First-principles data

| Compound | Space group | System | Functional | Remark | Result |
|---|---|---|---|---|---|
| triclinic ordered Si0.5Ge1.5N2O | P1 | ε_biax = +1.5% in the (001) plane | GW (G0W0 from HSE06) | - | theoretical lowest direct band-gap energy E_dir 5.865 eV |
| tetragonal K2CdTiO4 (potassium cadmium titanium oxide) | I-4 | [001]–[110] shear strain: +2.25% | evGW0@PBEsol | - | theoretical lowest direct band-gap energy E_dir 5.262 eV |
| tetragonal BeCu2GeS4 | I-4 | - | DFT-HSE06 | - | theoretical lowest direct band-gap energy E_dir 2.524 eV |
| trigonal Ge3SeTe2 | P-3m1 | - | DFT-PBEsol | - | theoretical lowest direct band-gap energy E_dir 0.213 eV |
| tetragonal AlKO4Si | I-4 | ε_biax = -0.5% in the (001) plane | DFT-HSE06 | - | theoretical lowest direct band-gap energy E_dir 6.434 eV; median optical excitation energy 15.31 eV; elastic strain energy 0.345 meV atom⁻¹; mean in-plane stress (negative in compression) -0.506 GPa |
| triclinic C2H6N10S2 | P-1 | +1% (001) biaxial strain, out-of-plane dimension fixed | PBE0-1/3 | - | theoretical lowest direct band-gap energy E_dir 4.822 eV |
| rhombohedral HfSnPtSe6 (hafnium tin platinum selenide) | R3 | - | HSE12 | - | theoretical lowest direct band-gap energy E_dir 2.232 eV |
| triclinic C14H4S12 | P-1 | - | PBEsol+D3(BJ) | - | theoretical lowest direct band-gap energy E_dir 1.042 eV |
| rhombohedral Al6Si5 (aluminum silicide) | R-3c | at the lattice parameters of Al6Ge5 | DFT-HSE06 | - | theoretical lowest direct band-gap energy E_dir 1.183 eV |
| hexagonal BaAgP (barium silver phosphide) | P6_3/mmc | - | sX-LDA | - | theoretical lowest direct band-gap energy E_dir 0.841 eV |
| tetragonal MgIn2Se4 (magnesium indium selenide) | I-4 | - | DFT-HSE06 | - | theoretical lowest direct band-gap energy E_dir 2.366 eV; shear modulus (VRH average) 15.62 GPa; Hill Young's modulus EH 39.62 GPa; elastic constant C11 38.43 GPa; elastic constant C12 21.89 GPa; elastic constant C13 23.08 GPa |
| MoWN4 | P-6m2 | - | DFT-PBEsol | - | theoretical lowest direct band-gap energy E_dir 1.041 eV |
| monoclinic C12H30I4N2 | C2/m | at a pressure of 1.5 GPa | HISS+SOC | - | theoretical lowest direct band-gap energy E_dir 2.999 eV |
| orthorhombic WS3 (tungsten sulfide) | Pbcn | at a pressure of 1.5 GPa | LDA+SOC | - | theoretical lowest direct band-gap energy E_dir 0.548 eV |
| InAl5PSb5 | P3m1 | - | r2SCAN-L | doubtful: the gap is so narrow that the bands may be crossed or inverted | theoretical lowest direct band-gap energy E_dir 0.040 eV |
| orthorhombic Y3TaO7 (yttrium tantalum oxide) | Cmcm | [001]–[100] shear strain: +2.25% | HSE12s | - | theoretical lowest direct band-gap energy E_dir 5.466 eV |